[r²SCAN] monoclinic As2K3LaO8(10-1) slab [P2_1], top layer O, then KO2: energy of filled surface states above the top of the valence band = 0.27 eV, mean in-plane tensile surface stress = 0.6 N/m
[r²SCAN] PtIn6Ga2O8 [Fm-3m], (331) surface, ending in In2O (out of In3GaO) over half a plane of O, 2 O, InGa (out of In3GaO) and Pt: energy of filled surface states above the top of the valence band = 0.41 eV, mean in-plane tensile surface stress = 0.5 N/m
[r²SCAN] Sc6MoO12 [R-3], (10-11) surface, ending in 2 O over Sc: energy of filled surface states above the top of the valence band = 0.59 eV, mean in-plane tensile surface stress = -2.2 N/m
[r2SCAN+rVV10] triclinic Sm(NH2SO3)3·2H2O(01-1) slab [P-1], top layer O (out of HO), then H, H (out of HO) and O (remark: 4f levels left out): energy of filled surface states above the top of the valence band = 0.45 eV, mean in-plane tensile surface stress = 0.2 N/m
[r²SCAN] In6WO12 [R-3], (0001) surface, ending in 3 O over 3 O and 3 In: energy of filled surface states above the top of the valence band = 0.19 eV, energy of the lowest unoccupied surface state below the CBM = 0.16 eV, mean in-plane tensile surface stress = 3.0 N/m
[r²SCAN] Ca2AlSbO6 [P21/c], (10-1) surface, ending in 2 O over O: energy of filled surface states above the top of the valence band = 0.76 eV, energy of the lowest unoccupied surface state below the CBM = 1.21 eV, mean in-plane tensile surface stress = 2.2 N/m
[r²SCAN] monoclinic O6Sr3W(111) slab [C2/m], top layer O, then O and O: energy of filled surface states above the top of the valence band = 0.55 eV, mean in-plane tensile surface stress = -0.2 N/m
[r²SCAN] Ca4Al2Si2O11 [C2], (100) surface, ending in Ca over half a plane of O and O: energy of filled surface states above the top of the valence band = 0.50 eV, energy of the lowest unoccupied surface state below the CBM = 1.08 eV, mean in-plane tensile surface stress = 1.1 N/m
[r²SCAN] rhombohedral O3ScY(01-12) slab [R-3], top layer O, then O and Y: energy of filled surface states above the top of the valence band = 0.36 eV, energy of the lowest unoccupied surface state below the CBM = 0.54 eV, mean in-plane tensile surface stress = 0.2 N/m
[r2SCAN+rVV10] PbS [Pnma], (011) surface, ending in S over Pb: energy of filled surface states above the top of the valence band = 0.31 eV, mean in-plane tensile surface stress = 0.1 N/m
[r²SCAN] monoclinic CsO7P2Y(110) slab [P2_1/c], top layer O, then CsO and Cs: energy of filled surface states above the top of the valence band = 0.69 eV, energy of the lowest unoccupied surface state below the CBM = 0.24 eV, mean in-plane tensile surface stress = 0.4 N/m
[r²SCAN] O2Ti(B), (110) face, top layer O, then O and Ti: energy of filled surface states above the top of the valence band = 0.25 eV, mean in-plane tensile surface stress = 2.3 N/m
[r2SCAN+rVV10] C8H16FeN4Na2O4S2 [P21/c], (10-1) surface, ending in 2 H (out of 3 H) over CH, half a plane of H6O4N2, S, CN, C2H, 3 H, Na2Fe, H (out of 3 H) and CH: energy of filled surface states above the top of the valence band = 0.30 eV, mean in-plane tensile surface stress = 0.1 N/m
[r²SCAN] trigonal As2CaO6(0001) slab [P-31m], top layer a half layer of Ca, then 3 O: energy of filled surface states above the top of the valence band = 0.27 eV, energy of the lowest unoccupied surface state below the CBM = 0.32 eV, mean in-plane tensile surface stress = -1.4 N/m
[r2SCAN+U+rVV10] monoclinic C4H8K2N4NiO10(001) slab [P2_1/c], top layer H (out of H2ON), then HO, a half layer of O, a half layer of O, N, K, HON (out of H2ON) and C: energy of filled surface states above the top of the valence band = 0.77 eV, energy of the lowest unoccupied surface state below the CBM = 0.18 eV, mean in-plane tensile surface stress = 0.1 N/m
[r²SCAN] scheelite-type F4LiSc(101) slab, top layer F, then Li: energy of filled surface states above the top of the valence band = 0.52 eV, energy of the lowest unoccupied surface state below the CBM = 0.11 eV, mean in-plane tensile surface stress = 0.4 N/m